Calculated properties

Crystal & Space group & Theory & Remark & Calculated band gap E$_g$ [eV] \\
\hline
Zn$_3$PbTe$_4$ & #215 & TM & doubtful: the gap is so narrow that the bands may be crossed or inverted & 0.05 \\
KH & R3m & BLYP & - & 3.42 \\